compound  symmetry  system  method  result  measured
Ca$_3$V$_2$O$_8$  C2/m  vanadium-site hafnium, 1 of 8 replaced  r2SCAN+D3(BJ)-ATM  calculated largest energy gap near the Fermi level 2.988 eV; calculated ε(lowest unoccupied) − ε(highest occupied) 0.913 eV  undoped Ca3V2O8 (R3c): optical gap 3.5 eV (fundamental absorption boundary, optical absorption)
NiPbF6  R-3  -  HISS  calculated largest energy gap near the Fermi level 4.669 eV; calculated ε(lowest unoccupied) − ε(highest occupied) 4.669 eV; maximum atom-resolved spin moment 1.822 Bohr magnetons  -